Calculated properties

formula  space group  method  result
C26H30O10  No. 2  r2SCAN+rVV10  average volume per atom 8.6 Å^3/atom
V5Mo4Au  No. 123  DFT (r2SCAN)  mean net atomic charge of V from Bader analysis 0.74 e; mean net atomic charge of Mo from Bader analysis -0.62 e; mean net atomic charge of Au from Bader analysis -1.19 e
PdSe2Br6  No. 2  r2SCAN+rVV10  effective electron mass at 12° to the c direction 0.93 m₀; effective mass of electrons at an angle of 30° to [111] 2.8 m₀; effective mass of electrons at an angle of 14° to [1−10] 4.4 m₀
TlFe2Br8  No. 12  r2SCAN+U+rVV10  average volume per atom 32.5 Å^3/atom